At the optB88-vdW level, the cubic PbGe (1 1 0) surface [F-43m, cubic] (11.4 Å thick film) (remark: doubtful: it includes the strain energy of another functional's geometry) shows a surface energy γ of 0.61 J m-2. At the revPBE level, the trigonal GaIn2Te2Se (11-20) surface [P3m1, trigonal] (8.4 Å thick film) (remark: doubtful: it includes the strain energy of another functional's geometry) shows a surface energy γ of 0.04 J m-2. At the PBEsol level, the tetragonal molybdenum disilicide (0 0 1) surface (7.8 Å thick film) shows a surface energy γ of 2.57 J m-2. At the PET-MAD-S 1.6 (machine-learned potential) level, the orthorhombic ordered HgS0.5Se0.5 (1 1 0) surface [Pmc2_1, orthorhombic] (3.7 Å thick film) shows a surface energy γ of 0.17 J m-2.